Relaxed structures from a DFT study of these cases, among others:
- the reaction OH(surface) + HBr(g) → Br(surface) + H2O(g) on hydroxylated monoclinic ZrO2(-111), with 4.5 bridging OH per nm², after replacing 0.8 OH per nm² by Br
- the reaction OH(surface) + 1/2 Br2(g) → Br(surface) + 1/2 O2(g) + 1/2 H2(g) on hydroxylated monoclinic ZrO2(-111), with 4.5 bridging OH per nm², after replacing 0.8 OH per nm² by Br
- the reaction OH(surface) + HBr(g) → Br(surface) + H2O(g) on hydroxylated monoclinic ZrO2(-111), with 4.5 bridging OH per nm², after replacing 1.5 OH per nm² by Br
- the reaction OH(surface) + 1/2 Br2(g) → Br(surface) + 1/2 O2(g) + 1/2 H2(g) on hydroxylated monoclinic ZrO2(-111), with 4.5 bridging OH per nm², after replacing 1.5 OH per nm² by Br
- the reaction OH(surface) + HBr(g) → Br(surface) + H2O(g) on hydroxylated monoclinic ZrO2(-111), with 4.5 bridging OH per nm², after replacing 3.0 OH per nm² by Br
- the reaction OH(surface) + 1/2 Br2(g) → Br(surface) + 1/2 O2(g) + 1/2 H2(g) on hydroxylated monoclinic ZrO2(-111), with 4.5 bridging OH per nm², after replacing 3.0 OH per nm² by Br
- the reaction OH(surface) + HBr(g) → Br(surface) + H2O(g) on hydroxylated monoclinic ZrO2(-111), with 4.5 bridging OH per nm², after replacing 4.5 OH per nm² by Br
- the reaction OH(surface) + 1/2 Br2(g) → Br(surface) + 1/2 O2(g) + 1/2 H2(g) on hydroxylated monoclinic ZrO2(-111), with 4.5 bridging OH per nm², after replacing 4.5 OH per nm² by Br

They can include metastable forms and reference structures, such as a clean host or a free molecule. Learned potentials proposed many of the starting structures, and made any amorphous part.

The surface at one coverage (BrH11O77Zr36), relaxed in r2SCAN+rVV10 with the first 45 atoms held:
125
Lattice="11.9703 0 0 -4.9808 11.1149 0 0 0 30" pbc="T T F"
H 0.136 2.003 2.001
H 6.455 5.707 2.001
H 0.808 9.414 2
H 7.439 2.711 2.131
H 1.79 6.416 2.131
H -3.862 10.115 2.135
O -0.314 2.757 2.399
O 6.005 6.461 2.4
O 0.357 10.167 2.4
O 7.946 3.331 2.665
O 2.297 7.037 2.664
O -3.355 10.739 2.665
O 10.665 0.424 3.315
O 5.014 4.129 3.315
O -0.636 7.834 3.316
O 4.149 0.677 3.63
O 8.146 0.699 3.563
Zr 9.684 2.355 3.648
O -1.501 4.382 3.631
O 2.496 4.404 3.561
Zr 4.033 6.059 3.648
O -3.155 8.109 3.562
O 4.819 8.087 3.63
Zr -1.617 9.764 3.647
Zr 3.741 2.632 4.046
Zr -1.91 6.337 4.046
Zr 4.411 10.042 4.046
Zr 6.226 0.108 4.101
Zr 0.575 3.813 4.1
Zr 6.894 7.518 4.101
O 1.751 2.014 4.175
O 8.07 5.719 4.178
O 2.42 9.424 4.178
Zr 0.501 0.4 4.405
Zr 6.821 4.106 4.405
Zr 1.17 7.811 4.405
O 5.89 2.14 4.743
O 0.24 5.845 4.743
O 6.559 9.55 4.743
O -0.659 2.231 5.026
O 5.661 5.936 5.027
O 0.01 9.641 5.027
O 8.57 3.07 5.241
O 2.919 6.775 5.241
O -2.731 10.48 5.24
O 3.804 3.024 5.985
O -1.853 6.732 5.979
O 4.465 10.422 5.991
O 6.688 0.191 6.325
O 1.032 3.896 6.309
O 7.349 7.607 6.312
O 0.244 0.318 6.545
O 6.559 4.019 6.543
O 0.916 7.729 6.549
Zr -0.095 5.735 6.837
Zr 6.229 9.447 6.846
Zr 5.561 2.029 6.854
O 4.246 0.468 7.001
O -1.406 4.165 7.001
O 4.912 7.876 7.02
Zr 6.04 6.04 7.146
Zr -0.285 2.339 7.17
Zr 0.394 9.75 7.186
Zr 8.619 3.553 7.259
Zr 2.966 7.27 7.275
Zr -2.678 10.973 7.261
O 9.74 1.725 7.421
O 4.099 5.441 7.444
O -1.552 9.141 7.436
Zr 8.423 0.155 7.598
Zr 2.776 3.864 7.568
Zr -2.879 7.575 7.575
O 1.781 1.884 7.883
O 8.094 5.58 7.871
O 2.456 9.28 7.908
O 7.301 1.996 8.114
O 1.651 5.693 8.085
O -3.993 9.412 8.106
O 4.535 2.897 8.445
O -1.146 6.566 8.415
O 5.223 10.302 8.444
O -0.225 2.832 9.194
O 6.124 6.583 9.173
O 0.466 10.302 9.196
O 8.992 3.66 9.392
O -2.291 11.09 9.395
O 3.33 7.347 9.459
O 8.101 0.05 9.701
O 2.452 3.782 9.677
O -3.197 7.463 9.68
Zr 1.526 1.793 10.028
Zr 7.879 5.479 10.017
O 0.904 7.586 10.084
Zr 2.196 9.193 10.07
O 6.571 3.915 10.23
O 0.284 0.187 10.262
Zr 7.745 2.085 10.336
Zr 2.062 5.777 10.286
Zr -1.062 6.979 10.349
Zr -3.503 9.51 10.325
Zr 4.583 3.318 10.385
Zr 5.282 10.686 10.385
Zr 5.068 7.275 10.723
O 5.812 1.536 10.821
O 9.836 1.524 10.797
Zr -1.357 3.545 10.785
O 0.153 5.194 10.783
O -1.458 8.935 10.79
Zr -0.663 10.995 10.781
O 4.131 5.306 10.888
O 6.556 8.908 10.861
O 3.318 1.812 11.113
O -2.33 5.474 11.119
O 4.052 9.147 11.068
O 6.743 6.264 11.745
O 1.051 10.006 11.736
O 0.395 2.589 11.758
O 8.625 3.155 12.014
O -2.613 10.579 12.024
H 0.901 3.181 12.325
H 7.251 6.851 12.313
H 1.919 0.21 12.438
H 8.172 3.896 12.432
H 0.999 9.358 12.451
Br 2.427 6.946 12.782

The surface at one coverage (Br2H10O76Zr36), relaxed in r2SCAN+rVV10 with the first 45 atoms held:
124
Lattice="11.9703 0 0 -4.9808 11.1149 0 0 0 30" pbc="T T F"
H 0.136 2.003 2.001
H 6.455 5.707 2.001
H 0.808 9.414 2
H 7.439 2.711 2.131
H 1.79 6.416 2.131
H -3.862 10.115 2.135
O -0.314 2.757 2.399
O 6.005 6.461 2.4
O 0.357 10.167 2.4
O 7.946 3.331 2.665
O 2.297 7.037 2.664
O -3.355 10.739 2.665
O 10.665 0.424 3.315
O 5.014 4.129 3.315
O -0.636 7.834 3.316
O 4.149 0.677 3.63
O 8.146 0.699 3.563
Zr 9.684 2.355 3.648
O -1.501 4.382 3.631
O 2.496 4.404 3.561
Zr 4.033 6.059 3.648
O -3.155 8.109 3.562
O 4.819 8.087 3.63
Zr -1.617 9.764 3.647
Zr 3.741 2.632 4.046
Zr -1.91 6.337 4.046
Zr 4.411 10.042 4.046
Zr 6.226 0.108 4.101
Zr 0.575 3.813 4.1
Zr 6.894 7.518 4.101
O 1.751 2.014 4.175
O 8.07 5.719 4.178
O 2.42 9.424 4.178
Zr 0.501 0.4 4.405
Zr 6.821 4.106 4.405
Zr 1.17 7.811 4.405
O 5.89 2.14 4.743
O 0.24 5.845 4.743
O 6.559 9.55 4.743
O -0.659 2.231 5.026
O 5.661 5.936 5.027
O 0.01 9.641 5.027
O 8.57 3.07 5.241
O 2.919 6.775 5.241
O -2.731 10.48 5.24
O 3.805 3.035 5.976
O -1.855 6.727 5.982
O 4.472 10.431 5.988
O 6.685 0.187 6.316
O 1.026 3.898 6.304
O 7.352 7.602 6.319
O 0.241 0.316 6.541
O 6.563 4.023 6.545
O 0.918 7.732 6.547
Zr 5.555 2.028 6.846
Zr -0.097 5.741 6.838
Zr 6.23 9.445 6.854
O 4.245 0.463 6.993
O -1.41 4.168 7.013
O 4.912 7.88 7.011
Zr -0.282 2.335 7.147
Zr 6.048 6.04 7.162
Zr 0.392 9.748 7.185
Zr 8.616 3.56 7.272
Zr 2.971 7.276 7.272
Zr -2.678 10.968 7.258
O 9.746 1.735 7.44
O -1.554 9.139 7.434
O 4.106 5.445 7.456
Zr 8.425 0.154 7.58
Zr 2.775 3.868 7.557
Zr -2.88 7.569 7.589
O 1.777 1.883 7.869
O 8.103 5.574 7.898
O 2.461 9.287 7.905
O 7.299 1.989 8.09
O 1.658 5.7 8.081
O -3.994 9.412 8.109
O 4.502 2.875 8.421
O -1.13 6.577 8.419
O 5.22 10.32 8.446
O -0.2 2.868 9.172
O 6.145 6.636 9.172
O 0.467 10.296 9.194
O -2.296 11.089 9.39
O 8.972 3.639 9.455
O 3.347 7.368 9.457
O 8.107 0.078 9.685
O 2.457 3.782 9.666
O -3.192 7.464 9.692
Zr 1.557 1.786 10.019
O 6.537 3.911 10.071
Zr 7.872 5.48 10.065
O 0.92 7.592 10.088
Zr 2.194 9.201 10.072
O 0.268 0.218 10.243
Zr 7.696 2.07 10.293
Zr 2.096 5.788 10.278
Zr -3.521 9.51 10.332
Zr 4.576 3.326 10.357
Zr -1.048 6.992 10.355
Zr 5.265 10.741 10.389
Zr -1.263 3.57 10.723
Zr 5.078 7.319 10.718
O 5.78 1.529 10.751
O 0.202 5.203 10.79
O -1.458 8.944 10.788
O 6.527 8.951 10.813
Zr -0.672 10.992 10.778
O 9.781 1.604 10.887
O 4.138 5.305 10.872
O 3.316 1.812 11.114
O -2.269 5.446 11.063
O 4.047 9.2 11.061
O 0.426 2.587 11.74
O 6.725 6.307 11.718
O 1.056 10.029 11.728
O -2.633 10.589 12.011
H 0.93 3.154 12.334
H 1.898 0.211 12.441
H 6.665 5.675 12.445
H 1.046 9.433 12.487
Br 8.092 3.289 12.748
Br 2.514 6.994 12.756

The surface at one coverage (Br4H8O74Zr36), relaxed in r2SCAN+rVV10 with the first 45 atoms held:
122
Lattice="11.9703 0 0 -4.9808 11.1149 0 0 0 30" pbc="T T F"
H 0.136 2.003 2.001
H 6.455 5.707 2.001
H 0.808 9.414 2
H 7.439 2.711 2.131
H 1.79 6.416 2.131
H -3.862 10.115 2.135
O -0.314 2.757 2.399
O 6.005 6.461 2.4
O 0.357 10.167 2.4
O 7.946 3.331 2.665
O 2.297 7.037 2.664
O -3.355 10.739 2.665
O 10.665 0.424 3.315
O 5.014 4.129 3.315
O -0.636 7.834 3.316
O 4.149 0.677 3.63
O 8.146 0.699 3.563
Zr 9.684 2.355 3.648
O -1.501 4.382 3.631
O 2.496 4.404 3.561
Zr 4.033 6.059 3.648
O -3.155 8.109 3.562
O 4.819 8.087 3.63
Zr -1.617 9.764 3.647
Zr 3.741 2.632 4.046
Zr -1.91 6.337 4.046
Zr 4.411 10.042 4.046
Zr 6.226 0.108 4.101
Zr 0.575 3.813 4.1
Zr 6.894 7.518 4.101
O 1.751 2.014 4.175
O 8.07 5.719 4.178
O 2.42 9.424 4.178
Zr 0.501 0.4 4.405
Zr 6.821 4.106 4.405
Zr 1.17 7.811 4.405
O 5.89 2.14 4.743
O 0.24 5.845 4.743
O 6.559 9.55 4.743
O -0.659 2.231 5.026
O 5.661 5.936 5.027
O 0.01 9.641 5.027
O 8.57 3.07 5.241
O 2.919 6.775 5.241
O -2.731 10.48 5.24
O 3.801 3.026 5.978
O -1.855 6.722 5.977
O 4.472 10.435 5.984
O 6.681 0.186 6.313
O 1.026 3.887 6.315
O 7.347 7.603 6.309
O 0.245 0.323 6.543
O 6.561 4.021 6.541
O 0.915 7.729 6.544
Zr 5.553 2.031 6.846
Zr -0.092 5.739 6.841
Zr 6.223 9.447 6.85
O 4.242 0.463 7.005
O -1.401 4.164 7.039
O 4.911 7.879 7.012
Zr -0.28 2.335 7.181
Zr 6.045 6.04 7.161
Zr 0.397 9.744 7.17
Zr 8.614 3.565 7.266
Zr 2.97 7.271 7.271
Zr -2.677 10.964 7.259
O 9.749 1.74 7.448
O 4.104 5.441 7.448
O -1.552 9.145 7.434
Zr 8.425 0.154 7.577
Zr 2.778 3.865 7.567
Zr -2.884 7.568 7.567
O 1.785 1.869 7.893
O 8.097 5.581 7.883
O 2.464 9.282 7.892
O 7.307 1.993 8.081
O 1.66 5.697 8.078
O -3.996 9.412 8.091
O 4.512 2.88 8.421
O -1.14 6.594 8.4
O 5.215 10.324 8.437
O -0.183 2.842 9.245
O 6.131 6.621 9.172
O 0.497 10.321 9.173
O 8.967 3.67 9.444
O -2.315 11.068 9.441
O 3.34 7.358 9.453
O 8.103 0.067 9.672
O 2.457 3.771 9.67
O -3.209 7.473 9.663
Zr 1.584 1.755 10.033
O 6.537 3.911 10.055
Zr 7.845 5.493 10.062
O 0.913 7.603 10.068
Zr 2.215 9.188 10.067
O 0.264 0.207 10.207
Zr 7.716 2.072 10.277
Zr 2.077 5.779 10.284
Zr -1.06 7.027 10.333
Zr -3.555 9.475 10.299
Zr 4.584 3.333 10.362
Zr 5.262 10.75 10.382
Zr -1.32 3.641 10.726
O 0.155 5.222 10.687
Zr 5.059 7.315 10.723
Zr -0.591 11.007 10.739
O 5.822 1.529 10.761
O 9.764 1.608 10.841
O 6.504 8.932 10.759
O -1.475 8.985 10.751
O 4.132 5.301 10.866
O 3.374 1.775 11.052
O -2.297 5.506 11.056
O 4.047 9.202 11.057
O 6.713 6.319 11.714
O 1.078 10.019 11.713
Br 0.482 2.659 12.48
H 6.695 5.732 12.48
H 1.066 9.459 12.499
Br 8.156 3.336 12.701
Br 2.517 7.019 12.719
Br -2.834 10.538 12.755

The surface at one coverage (Br6H6O72Zr36), relaxed in r2SCAN+rVV10 with the first 45 atoms held:
120
Lattice="11.9703 0 0 -4.9808 11.1149 0 0 0 30" pbc="T T F"
H 0.136 2.003 2.001
H 6.455 5.707 2.001
H 0.808 9.414 2
H 7.439 2.711 2.131
H 1.79 6.416 2.131
H -3.862 10.115 2.135
O -0.314 2.757 2.399
O 6.005 6.461 2.4
O 0.357 10.167 2.4
O 7.946 3.331 2.665
O 2.297 7.037 2.664
O -3.355 10.739 2.665
O 10.665 0.424 3.315
O 5.014 4.129 3.315
O -0.636 7.834 3.316
O 4.149 0.677 3.63
O 8.146 0.699 3.563
Zr 9.684 2.355 3.648
O -1.501 4.382 3.631
O 2.496 4.404 3.561
Zr 4.033 6.059 3.648
O -3.155 8.109 3.562
O 4.819 8.087 3.63
Zr -1.617 9.764 3.647
Zr 3.741 2.632 4.046
Zr -1.91 6.337 4.046
Zr 4.411 10.042 4.046
Zr 6.226 0.108 4.101
Zr 0.575 3.813 4.1
Zr 6.894 7.518 4.101
O 1.751 2.014 4.175
O 8.07 5.719 4.178
O 2.42 9.424 4.178
Zr 0.501 0.4 4.405
Zr 6.821 4.106 4.405
Zr 1.17 7.811 4.405
O 5.89 2.14 4.743
O 0.24 5.845 4.743
O 6.559 9.55 4.743
O -0.659 2.231 5.026
O 5.661 5.936 5.027
O 0.01 9.641 5.027
O 8.57 3.07 5.241
O 2.919 6.775 5.241
O -2.731 10.48 5.24
O 3.794 3.009 5.981
O -1.856 6.714 5.981
O 4.464 10.419 5.981
O 6.676 0.184 6.316
O 1.026 3.889 6.315
O 7.345 7.594 6.315
O 0.242 0.319 6.541
O 6.562 4.024 6.541
O 0.911 7.729 6.542
Zr 5.556 2.034 6.845
Zr -0.094 5.739 6.845
Zr 6.225 9.444 6.846
O 4.251 0.46 7.047
O -1.399 4.165 7.047
O 4.921 7.87 7.047
Zr -0.277 2.336 7.182
Zr 6.043 6.041 7.183
Zr 0.393 9.746 7.183
Zr 8.618 3.554 7.258
Zr 2.967 7.259 7.258
Zr -2.683 10.963 7.258
O 9.748 1.735 7.424
O 4.097 5.44 7.425
O -1.553 9.145 7.425
Zr 8.426 0.159 7.572
Zr 2.775 3.864 7.572
Zr -2.875 7.569 7.572
O 1.786 1.864 7.883
O 8.106 5.569 7.883
O 2.455 9.274 7.883
O 7.308 1.996 8.079
O 1.657 5.7 8.079
O -3.993 9.405 8.079
O 4.532 2.909 8.416
O -1.118 6.614 8.416
O 5.202 10.319 8.416
O -0.185 2.831 9.237
O 6.134 6.536 9.238
O 0.484 10.24 9.238
O 8.965 3.658 9.435
O 3.315 7.362 9.435
O -2.336 11.068 9.435
O 8.084 0.043 9.659
O 2.433 3.748 9.659
O -3.217 7.453 9.659
Zr 1.555 1.75 10.027
Zr 7.875 5.455 10.027
Zr 2.225 9.16 10.028
O 0.251 0.185 10.175
O 6.57 3.89 10.175
O 0.92 7.595 10.175
Zr 7.724 2.049 10.296
Zr 2.073 5.754 10.296
Zr -3.577 9.459 10.296
Zr 4.587 3.317 10.359
Zr -1.063 7.022 10.359
Zr 5.257 10.727 10.359
O 5.797 1.494 10.687
O 9.799 1.572 10.735
Zr -1.327 3.623 10.744
O 0.147 5.199 10.687
O 4.149 5.277 10.735
Zr 4.993 7.328 10.744
O 6.467 8.903 10.688
O -1.502 8.982 10.735
Zr -0.657 11.033 10.744
O 3.35 1.779 11.057
O -2.3 5.484 11.057
O 4.02 9.189 11.057
Br 0.476 2.632 12.473
Br 6.796 6.337 12.474
Br 1.146 10.042 12.474
Br 8.371 3.11 12.723
Br 2.721 6.816 12.723
Br -2.929 10.52 12.723
